Simulation summary

| Compound | Symmetry | Case | Functional | Remark | Result |
|---|---|---|---|---|---|
| amorphous Ti$_{42}$Si$_{8}$N$_{50}$ with one Ti atom replaced by Ga | - | arithmetic mean over sites | DFT (r2SCAN) | not checked against measurements; a learned potential made the glass | E$_{sub}$ with μ_Ga and μ_Ti set to the bulk elements 2.82 eV |
| diamond cubic Si | Fd-3m | Bi on Si's site next to interstitial Si, charge 0, spin 1/2, about Cs symmetry, nucleus: Si with 4 Si at 2.29 to 2.36 Å, 3.69 Å from the atom with the most spin, mean of 2 alike | r²SCAN on HSE06 geometries | the isotropic part lacks core polarization | ²⁹Si isotropic hf coupling (A$_{xx}$ + A$_{yy}$ + A$_{zz}$)/3 -35.1 MHz; ²⁹Si dipolar hyperfine coupling T (A∥ = a$_{iso}$ + 2T) -1.59 MHz |